First-principles data

According to HSE, Zr2TiO6 [P42/mnm, no. 136] has a calculated least direct gap of 4.32 eV, a calculated band gap with spin-orbit coupling of 4.24 eV, a density of 5.06 g/cm³ and an energy above competing phases of 65 meV/atom.
According to r²SCAN, Sr4BiSe2I(100) [I4/mmm, no. 139] has a surface energy of 0.31 J/m2.
According to r²SCAN+rVV10, PtTlPb [F-43m, no. 216] has a net moment of 0.00 μB/atom.
According to derived from HSE06, and from the study of doping limits (r²SCAN+rVV10, against HSE06's band edges), ZnAlPSe [P3m1, no. 156] has a span between the two doping limits of 1.10 eV.
According to r²SCAN, against HSE06's band edges, a Ni interstitial in BeSiO3 [R-3c, no. 167] has a defect's donor level, below the conduction-band bottom of 3.22 eV, a defect's acceptor level, above the valence-band top of 6.46 eV and a defect's deepest level, from the nearer band edge of 3.22 eV.
At the r²SCAN level, BaCa4O5 [I4/m] shows an energy of formation of -3.03 eV/atom.
According to HSE, MnGa2AlO6 [P-1, no. 2] has a net moment of 0.00 μB/atom.
At the r²SCAN level, a dilute solid solution of copper in MoTc2Si [P42/n, no. 86] shows a heat of solution of Cu of 0.56 eV, a heat of solution of Cu at saturation of 0.56 eV, a change of volume by one atom of Cu of -3.2 Å³ and an excess of the heat at saturation over that from the element of 0.00 eV.
At the r²SCAN level, FeGa5(211) [I4/mcm, no. 140] shows a surface energy of 0.90 J/m2.
According to r²SCAN, LaNi2Ge2 [I4/mmm, no. 139] has a shear modulus of 41 GPa.
At the HSE level, Gd3MgAlSi3O10N2 [I41/a] shows a calculated least direct gap of 3.96 eV and a calculated band gap with spin-orbit coupling of 3.95 eV.
According to r²SCAN, ordered TiGa0.5Al0.5 [Fm-3m, no. 225] has a net moment of 0.00 μB/atom.